## amorphous ternary oxide containing gallium and zinc in a mole ratio of 2 to 1, Zn atom (with a share of the trapped electrons; neighbours O at 1.98, 2.02 and 2.09 Å; nearest metal Ga at 2.37 Å; 3.27 Å from the defect) at interstitial H (charge -1; as a hydroxyl; nearest metals Ga at 2.4 Å, Ga at 2.4 Å, Ga at 2.6 Å, Ga at 2.9 Å and Ga at 3.0 Å)
r2SCAN meta-GGA results
remark: a learned potential made the glass; metals trap two of the electrons; includes a lasting rearrangement of the glass
Δn$_s$ in the atomic sphere relative to the same atom without the defect: 0.08

## sandwich of non-crystalline Al$_2$O$_3$ between molybdenum (110) slabs enriched in oxygen by 6.2 atoms per nm², Mo atom (bonded to 1 O at 2.10 Å, 1 C at 2.28 Å and 8 Mo at 2.61 to 3.26 Å; bonded to the added C; in the electrode's outer plane) at C on O's site (0.9 Å outside the electrode's outer plane) in a stack
LAK ΔSCF on r2SCAN geometries results
remark: atoms' shifts narrowly missed their lab check; one small model of the interface; the stack has a lower, rebuilt form; includes a wider rearrangement of the stack; atoms move off their sites
Fermi-level-referenced Mo 3d5/2 binding energy (calibrated with one measured line): 228.13 eV
E$_B$(Mo 3d) − mean E$_B$(Mo 3d, defect-free electrode interior): 0.01 eV

## amorphous InGaZnO_x (In/Ga/Zn molar ratio 2/3/1), O atom (bonded to 1 In, 2 Ga and 1 Zn; 2.86 Å from the defect) at interstitial H (charge -1; as a hydroxyl; nearest metals Ga at 2.3 Å, In at 2.8 Å, In at 2.8 Å, In at 2.9 Å and Ga at 2.9 Å)
LAK on r2SCAN geometries results
remark: such values missed their lab check; a learned potential made the glass; metals trap two of the electrons, and in HSE06 such forms are almost never as stable as charge +1; includes a lasting rearrangement of the glass
oxygen-17 quadrupolar coupling C_Q: 2.65 MHz

## Ga dangling bond (backed by two As and one O) with added OH near the interface of Al2O3 on cation-terminated In0.5Ga0.5As(001), 0.3 Å deep in In$_{0.5}$Ga$_{0.5}$As, measured from interface 2, its cation-terminated (001) bottom face adjoining Al$_2$O$_3$
HSE06 hybrid DFT results
remark: one site in one model; shallow levels aren't counted; a lower structure may be missing; the passivant also bonds to other atoms
equilibrium defect charge state across the full band gap of In$_{0.5}$Ga$_{0.5}$As: 0.00 e